Computed values

Calculations on a bilayer of MoSiGeN4 (N-Si-N-Mo-N-Ge-N from the bottom) in AbBcBbA AbBcBbA stacking (atomic planes listed from the bottom, A/B/C for anions and a/b/c for cations) with HSE06-D3(BJ) on r2SCAN+rVV10 geometries (remark: not checked against measurements) yield a ΔV (top vacuum − bottom vacuum) of -1055.9 mV.

With optB86b-vdW, we obtain for a bilayer of GaSe-type Ga2SSe (S-Ga-Ga-Se from the bottom) on H-MoTe2 midway between AbA BccB and AbA CaaC stacking (sites lettered from the bottom, anions in capitals, strained to a common lattice) (remark: not checked against measurements) a ΔV (top vacuum − bottom vacuum) of 257.4 mV.

With optB86b-vdW, we obtain for the AbbA BcA-stacked ZrSSe/GaSe heterobilayer with ZrSSe on top (S-Zr-Se from the bottom) (stacking written from the bottom layer up, anion sites capitalized, lattice mismatch fully accommodated by strain) (remark: not checked against measurements) a ΔV (top vacuum − bottom vacuum) of -93.0 mV, a frequency of the shearing vibration between rigid layers of 15.0 cm-1 and a rigid-layer compressional mode frequency of 30.9 cm-1.

Calculations on an antiparallel bilayer of GaSe-type AlS on GaS in AbbA CbbC stacking (sites lettered from the bottom, anions in capitals, strained to a common lattice) with HSE06-D3(BJ) on r2SCAN+rVV10 geometries (remark: not checked against measurements) yield a ΔV (top vacuum − bottom vacuum) of 27.9 mV.